Sn_2 on the Ru(0001) surface with θ_H = 1 ML in fcc hollows, no reaction with the surface; PBEsol (remark: the same calculation in r2SCAN+rVV10 missed its lab check; the heaped form may be barely stable, or a saddle); energy of the heaped or upright form less the flat-lying form 2.70 eV
reaction Al(CH3)2Cl* → Al(CH3)2* + Cl* on Al-terminated γ-TiAl(110) precovered with 3.7 CH3CH(CH3)O per nm², in-plane cell area 1.37 nm²; RPBE//rev-vdW-DF2 (remark: the layer rearranges into a higher form than its reference, and a lower one may exist; the search may have missed a lower arrangement of the layer; any barrier to entering the layer is left out; no saddle, as the path falls straight to the products); energy of the proposed path's top relative to the gas-phase reactant 1.53 eV
polar orthorhombic (Pca21) HfO₂ with Ti on 6.25% of the cation sites, Hf₃₀Ti₂O₆₄ SQS (one configuration), (001) film strained biaxially by +2%, collective polarization reversal, o-t-o path; LDA (remark: not checked against measurements; the tetragonal structure is no minimum here, so the path may pass by others); energy of the reversed state relative to the start, with the dopants left in place 2.1 meV per formula unit; spontaneous polarization (half the charge switched along c) 49.5 μC/cm²
V_O with H and F added, near the amorphous HfO₂/amorphous SiO₂ interface, a-HfO₂ side of interface 1, d = 1.2 Å; r2SCAN (remark: one site in one model; a nearby site is lower; a lower state of another sort isn't counted; a lower structure may be missing; not checked against measurements); passivation reaction energy (negative if exothermic) exchanging atoms with H2 molecules and F2 molecules (Fermi level at mid-gap of amorphous HfO2) -5.18 eV; passivation reaction energy (negative if exothermic) from HF (Fermi level at mid-gap of amorphous HfO2) -2.36 eV
Ti grain boundary diffusion along the Σ9 (221)[11̄0] symmetric tilt boundary in fcc Rh; PBEsol (remark: the same calculation in r2SCAN missed its lab check); energy of the substitutional Ti above the most stable state of Ti there 0.00 eV; energy of the pair of substitutional Ti and a vacancy on Rh sites above the most stable state of Ti there 1.36 eV; energy of the Ti interstitial or interstitialcy above the most stable state of Ti there 1.92 eV
α-GaN, Co replacing Ga (Co_Ga), direction-averaged, q = +2, n_def = 1e20 cm⁻³, carrier-phonon scattering not included; PBEsol (partly with r2SCAN force constants) + T-matrix and Boltzmann transport (remark: the same calculation in r2SCAN missed its lab check on dopants that give free carriers; the change in the bonds probably reaches beyond the atoms calculated; from a small supercell, whose images affect the defect strongly); lattice thermal conductivity at 300 K (with only the defect's mass change) 214 W/(m K)
a-GaZnO (Ga:Zn = 1:5), O atom (bonded to 4 Zn; 2.46 Å from the defect) at an O vacancy holding one H (charge -1; as H on metal; the missing O was bonded to 1 Ga and 3 Zn; nearest metals Ga at 1.6 Å, Zn at 1.7 Å, Zn at 2.1 Å, Zn at 2.2 Å and Zn at 3.0 Å); HSE06 on r2SCAN geometries (remark: such values missed their lab check; a learned potential made the glass; it may ionize in a larger cell; metals trap two of the electrons, and in HSE06 such forms are almost never as stable as charge +1); quadrupole coupling C_Q of ¹⁷O 2.39 MHz
Rh(CH₂CHCH₂)(CO)₂ adsorbate on RhSi(011) in the MnP structure type (axis setting b < a < c), Si-terminated and precovered with 7.6 I atoms per nm², in-plane cell area 1.58 nm²; optB88-vdW//rev-vdW-DF2 (remark: a rough estimate, and no saddle; the path's top lies elsewhere); energy to press the molecule through the layer, relative to the gas 1.39 eV
4H-SiC (space group P6₃mc, #186), H–B complex (Hᵢ–B_C), at the k site of C, total magnetic moment 1 μ_B for q = -1 and 0 μ_B for q = -2; DD-r2SCAN (remark: one charge is never the lowest (negative U); the pair isn't bound at some charges; from an extrapolated curve; such values missed their lab check); relaxation energy (charge -2, from the geometry of charge -1) 1.80 eV
diffusion of the pair of substitutional As and a vacancy on Si sites along the coincidence interface of tetragonal MoSi2(110) with Ta-terminated WC-type TaN(0001), lattices matched 4:9 by surface cells, in-plane rotation 0.1°, TaN lattice strained to fit by 2.8% and 2.5%; PBEsol (remark: the same calculation in r2SCAN missed its lab check; an idealized interface); migration barrier (along [-111]) 2.02 eV; migration barrier (in the plane, perpendicular to [-111]) 2.02 eV; migration barrier in the easiest direction minus the bulk's 1.11 eV; migration barrier in the easiest direction minus the bulk's, plus the segregation energy -0.16 eV
ZnGaInO₄ (space group P2/m, #10), vacancy–W complex (V_Ga–W_In), Ga and Zn ordered in rows, charge -1, spin 1/2, on the In site with 6 O at a mean 2.19 Å, about C1 symmetry, nucleus: Ga with 5 O at 1.85 to 2.15 Å, 3.67 Å from the atom with the most spin; HSE06 (remark: sensitive to the k-mesh; the isotropic part lacks core polarization); principal ⁶⁹Ga hyperfine value (smallest in size) 25.6 MHz; principal ⁶⁹Ga hyperfine value (middle in size) 25.7 MHz; principal ⁶⁹Ga hyperfine value (largest in size) 29.2 MHz
silicon-rich a-SiN:H ([H] = 13 at.%, cell composition Si₅₂N₅₆H₁₆), one Ar atom, at one cell's bottleneck, in a ring of 8 Si and 5 N atoms, centred 1.39 Å from the nearest atom of the undisturbed glass, closest contact Ar to H 2.13 Å; r2SCAN+rVV10 (remark: not checked against measurements; the glass is a bond-switching model); barrier to permeation (highest point of the easiest path through the glass, relative to the free gas) 3.33 eV; barrier to diffusion (highest point of the easiest path through the glass, relative to the lowest site) 3.36 eV; zero-point correction to the barrier to permeation 0.03 eV
I-loss step SiI₂N(C(CH₃)(NCH₃))(CH₃)* → SiIN(C(CH₃)(NCH₃))(CH₃)* + I* on the mixed Ni/Si-terminated NiSi(010) slab (axes b < a < c); optB88-vdW//rev-vdW-DF2 (remark: not checked against measurements); reaction energy (each species adsorbed separately) -0.54 eV
monoclinic (P21/c) ZrO₂ with Se on 3.12% of the anion sites, unstrained Zr₃₂O₆₂Se₂ supercell; r2SCAN+rVV10; mean static permittivity (at fixed strain) 21.7; lowest principal static permittivity (at fixed strain) 17.7; middle principal static permittivity (at fixed strain) 22.3; highest principal static permittivity (at fixed strain) 25.2
HF + SiF₂(OH)(GeH₃) → SiF₃(OH) + GeH₄ (in water), 1 M in pure H2O, no dissociation, no explicit solvent waters; ωB97M-V/SMD//B3LYP-D4 (remark: checked against only a few measurements; the continuum hydrates HF too weakly); Gibbs energy of reaction at 25 °C -127.9 kJ/mol; electronic energy of reaction -120.4 kJ/mol
reaction 3/2 ScCp2Cl(g) + 11/2 SiH2I2(g) → ScSi(s) + 1/2 ScCl3(g) + 2 SiHI3(g) + 5/2 SiI2(g) + 15/2 C2H2(g) + 9/2 H2(g); RPBE//rev-vdW-DF2 (remark: this method missed its lab check, putting depositions too far uphill); electronic reaction energy 19.54 eV; reaction free energy with each gas at 1 bar (200 °C) 11.35 eV; reaction free energy with each gas at 1 bar (300 °C) 9.84 eV; reaction free energy with each gas at 1 bar (400 °C) 8.32 eV
amorphous In-Ga-Zn oxide (In:Ga:Zn = 2:1:2), Ga atom (bonded to 4 O; to 5 O without the defect; 2.05 Å from the defect) at an O vacancy holding one H (charge +1; as H on metal; the missing O was bonded to 2 In and 1 Ga; nearest metals In at 2.0 Å, Ga at 2.0 Å, In at 2.1 Å, Ga at 3.2 Å and Zn at 3.6 Å); LAK on r2SCAN geometries (remark: such values missed their lab check; a learned potential made the glass; includes a lasting rearrangement of the glass); quadrupole coupling C_Q of ⁷¹Ga 21.6 MHz
amorphous Ti36Al24O40, melt-quenched; PBEsol (remark: its elements have begun to separate, so it may depend on the cell's size; not fully relaxed; a learned potential made the glass); typical distance from Al to the nearest Al 2.65 Å; typical distance from Al to the nearest Ti 2.71 Å; typical distance from Al to the nearest O 2.57 Å; typical distance from Ti to the nearest Ti 2.78 Å; typical distance from Ti to the nearest O 1.97 Å; typical distance from O to the nearest O 2.54 Å
perovskite SrHfO₃:Mg,W (1 Mg_Hf + 1 W_Hf per 8 f.u.), lowest-energy ordering found, stress-free, P1̄ symmetry, pseudocubic a ≤ b ≤ c, single-domain clamped crystal at 0 K; r2SCAN+rVV10 with PBEsol's Born charges and ε∞ (remark: not checked against measurements); permittivity between fields of ±1 MV/cm (along a) 38.4; polarization induced by 1 MV/cm (along a) 3.31 μC/cm²; energy density stored at 1 MV/cm (along a) 1.64 J/cm³
C on O's site with added H near the interface of amorphous Al2O3 on bixbyite In2O3(001), 0.4 Å into the amorphous Al2O3 from interface 1; HSE06 (remark: one site in one model; a metastable level; this method missed its lab check); transition level above valence band of bixbyite In2O3 (+1/0) 2.26 eV; transition level above valence band of bixbyite In2O3 (0/-1) 2.19 eV
gas-phase dissociation SeMe(NiPr2) → Se(NiPr2) + CH3; ωB97M-V//ωB97X-D3(BJ) (remark: not checked against measurements); bond dissociation energy at 0 K 2.13 eV
Al₂SbAs (space group P4̄m2, #115), N in an interstitial position (Nᵢ), chemically ordered alloy; r2SCAN+rVV10; Bader charge of the N atom (defect charge +1) -2.08 e; Bader charge of the N atom (defect charge 0) -2.07 e; Bader charge of the N atom (defect charge -2) -2.47 e; Bader charge of the N atom (defect charge -3) -2.46 e
reaction Ti(CH3CH(CH3)O)4* → Ti(CH3CH(CH3)O)3(CH3C(CH3)O)* + H* on Si-terminated C54-TiSi2(111) precovered with 3.3 N(CH3)2 per nm², in-plane cell area 1.82 nm²; rev-vdW-DF2 (remark: this method missed its lab check on clean surfaces' barriers; it binds differently on the clean surface); energy of the transition state less that on the clean surface, both relative to the gas 1.68 eV
SnSSe (Se-Sn-S from the bottom) on ZrS₂ bilayer in AbC CbA stacking, registry given bottom first, anions in caps, strained to a shared lattice constant a; r2SCAN+rVV10 (remark: not checked against measurements); energy relative to AbC AcB stacking 71.94 meV per unit cell; interlayer spacing between the facing atomic planes 3.685 Å; electrostatic potential step (vacuum above minus below) -216.3 mV
Mo₃Si (space group Pm3̄n, #223), interstitial Os diffusion; r2SCAN; Bader charge of Os (in the lowest state) -1.41 e; magnetic moment of Os (in the lowest state) 0 μB; relaxation volume (in the lowest state) 24.3 Å³; shortest Os-Si distance (in the lowest state) 2.32 Å; shortest Os-Mo distance (in the lowest state) 2.65 Å
the gas-phase protolysis SiCl2(OCH3)2 + CH3OH → SiCl(OCH3)3 + HCl; PBE0-D3(BJ)//ωB97X-D3(BJ) (remark: the same calculation in ωB97M-V missed its lab check on activation energies; part of the path wasn't followed, so the barrier may be higher); activation enthalpy at 298 K (from separated reactants, singlet path) 58.6 kJ/mol
NaCl (space group Fm3̄m, #225), [111] tensile deformation with full transverse and shear relaxation; r2SCAN; Young's modulus (at small strain) 38 GPa
glassy In₂O₃, In atom (bonded to 6 O; 3.49 Å from the defect) at an O vacancy holding two H (charge 0; as two H on metals; the missing O was bonded to 3 In; nearest metals In at 2.2 Å, In at 2.3 Å, In at 2.4 Å, In at 3.2 Å and In at 3.2 Å); r2SCAN (remark: not checked against measurements; a learned potential made the glass; with the core hole its sign may differ); initial-state In 1s binding-energy shift (relative to its element's mean in the defect-free film) -0.26 eV; initial-state In 1s binding-energy shift (relative to the same atom without the defect) -0.35 eV
rearranged m-ZrO₂(001) slab with HBr adsorbed on the bare surface at an areal density of 2.8 nm⁻², surface area of 1.07 nm² per cell; r2SCAN+rVV10 (remark: a rebuilt layer, which a real surface needn't reach); mean Bader charge (added H bonded to 1 O) 0.62 e; mean H-O bond length (added H bonded to 1 O) 0.975 Å
diamond-cubic Ge (space group Fd-3m), interstitial C, at the measured lattice, charge +1, spin 1/2, about C2v symmetry, nucleus: Ge with 4 Ge at 2.43 to 2.45 Å, 5.54 Å from the atom with the most spin, mean of 4 alike; r2SCAN on HSE06 geometries (remark: the isotropic part lacks core polarization); isotropic ⁷³Ge hyperfine coupling a -3.66 MHz; axial ⁷³Ge hyperfine coupling b (A∥ = a + 2b) -0.63 MHz
pristine Mo(110) after an uptake of 21.5 H atoms nm⁻², recoil ejection of Mo from the surface, Mo kicked along the outward surface normal with 10.13 eV, bonded by 10 Mo-Mo and 4 Mo-H bonds, 1.17 Å beneath the topmost atom, 0.84 nm² supercell, T = 0 K, single trajectory; r2SCAN molecular dynamics; force pulling the Mo back (at 112.48 fs) 2.00 eV/Å; force pulling the Mo back (at 149.63 fs) 0.77 eV/Å; force pulling the Mo back (at 202.14 fs) 0.26 eV/Å
gaseous sulfur dioxide (SO2), O atom (bonded to S; one of 2 alike), in the isolated-molecule limit; CCSD(T) with a fixed core hole on r2SCAN+rVV10 geometries; core-level O 1s binding-energy shift (relative to O bonded to 2 H in gaseous H2O) -0.09 eV